{"compound": "HfMoGe", "space_group": "Pnma", "system": "(001) surface, 8.3 Å film", "method": "optB86b-vdW", "calculated band gap [eV]": 0.00}
{"compound": "monoclinic ordered MoSe₀.₅S₁.₅", "space_group": "Pm", "system": "freestanding sheet, N = 3 layers", "method": "HSE06+D3", "remark": "doubtful", "ionization potential [eV]": 6.18}
{"compound": "Mn2B", "space_group": "I4/mcm", "system": "(100) surface, 10.0 Å film", "method": "optB86b-vdW", "remark": "doubtful: it includes the strain energy of another functional's geometry", "surface energy [J/m²]": 4.04}
{"compound": "rhombohedral PdNiF₂(112̄0) slab", "space_group": "R3̄m", "system": "8.6 Å thick", "method": "BLYP", "remark": "doubtful: it includes the strain energy of another functional's geometry", "surface energy [J/m²]": 0.41}
{"compound": "TaSSe", "system": "neutral Se vacancy in a sheet, 36-atom cell, from the pure elements", "method": "r²SCAN", "remark": "doubtful", "formation energy [eV]": 1.26}
{"compound": "B11 TiAg", "space_group": "P4/nmm", "system": "Ta substituting for Ti, site fraction 1/16", "method": "r2SCAN-L", "remark": "doubtful: it includes the strain energy of another functional's geometry", "substitution energy [eV]": 0.51}
{"compound": "monoclinic AuSnSbTe₃(010) slab", "space_group": "P2₁/m", "system": "6.4 Å thick", "method": "PET-OMat-S (machine-learned potential)", "surface energy [J/m²]": 0.16}
{"compound": "InGa3As3Sb", "space_group": "P3m1", "system": "Sn substituting for As (next to 3 Ga and 1 In), 1 in 12", "method": "r²SCAN", "lattice constant a [Å]": 4.167, "lattice constant c [Å]": 13.86, "mean distance from the doped site to its 4 nearest neighbours [Å]": 2.630, "change in volume per atom [%]": 1.128}